Calculated properties

Compound	Symmetry	Case	Functional	Remark	Result
TaTi3V6Cu2 intermetallic	R3m	-	r2SCAN meta-GGA	-	average DOS within approximately ±0.4 eV of the Fermi level 1.119 states/eV per atom; alloy formation enthalpy from the R-3m parent compounds Ti2V3Cu and Ta2V3Cu 3.281 meV atom⁻¹
KTeOF3	P21	neutral F monovacancy (site 1 of 3), 24-atom cell, from the pure elements	mBEEF	doubtful: it includes the strain energy of another functional's geometry	formation energy 4.43 eV
Pd5AgSn3 intermetallic	P63/mcm	-	DFT (PBEsol)	-	formation energy from the elements -0.49 eV atom⁻¹
Ta2Nb9 intermetallic	C2/m	-	r2SCAN meta-GGA	-	average DOS within approximately ±0.4 eV of the Fermi level 1.367 states/eV per atom
Sc2PtPdGa4 intermetallic	-	film, in (010) orientation,, about 8 Å thick (on the ordered crystal's own axes)	DFT (PBEsol)	-	average DOS within approximately ±0.2 eV of the Fermi level 0.532 states/eV per atom
In4Ga2AsSb5	P3m1	neutral In vacancy (site 3 of 4), 36-atom cell	r2SCAN meta-GGA	-	mean radial shift ⟨Δr⟩ of the defect's first neighbours (negative if inward) -0.478 Å; displacement d_max of the most displaced host atom 0.504 Å
WCoNi2 intermetallic	I-4m2	neutral Ni monovacancy (site 1 of 2), 32-atom cell, from the pure elements	r2SCAN meta-GGA	-	formation energy 1.69 eV
Sr4AuGa intermetallic	P4/mmm	(110) face, 10.9 Å film	vdW-DF-C09	doubtful: it includes the strain energy of another functional's geometry	E_surf 0.76 J m⁻²